Calculated properties

CsKPdH4 (I-4m2) by SCAN+rVV10 → electron effective mass m* 0.77 m0
HfTeSe4 (C2/m) by LDA → electron effective mass m* 0.12 m0
Na2InGaSe4 (I-4) by BEEF-vdW → electron effective mass m* 0.23 m0
InAl4PSb4 (I-4) by GGA-PBEsol → electron effective mass m* 0.31 m0
Mg4ZnS4Se (Cm) by GGA-PBEsol → electron effective mass m* 0.20 m0
Cs3KAc4Cl16 (R-3m) by GGA-PBEsol → electron effective mass m* 0.95 m0
As4S3Te3 (Cm), 2D slab, 1 layer by r2SCAN+D3(BJ) (remark: doubtful) → electron effective mass m* 0.32 m0
caesium calcium iodide (R-3c) by GGA-PBEsol → electron effective mass m* 0.55 m0
ZrSn2S6 (P-31m) by rVV10 (remark: doubtful: the gap is so narrow that the bands may be inverted) → electron effective mass m* 0.46 m0
tribarium tungstate (C2/m) by GGA-PBEsol → electron effective mass m* 0.73 m0
LiLuS2 (I41/amd) by r2SCAN+D3(BJ) → electron effective mass m* 0.35 m0
Li2TlAsSe4 (I-42m) by HSE → electron effective mass m* 0.88 m0
AcHO2 (P21) by GGA-PBEsol → electron effective mass m* 0.37 m0
InRhBr6 (C2), 2D slab, 1 layer by TASK → electron effective mass m* 4.77 m0
HfS2Cl2 (C2/m) by LDA (remark: doubtful) → electron effective mass m* 1.18 m0
CdHg2ZnS4 (I-42m) by r2SCAN+SOC → electron effective mass m* 0.09 m0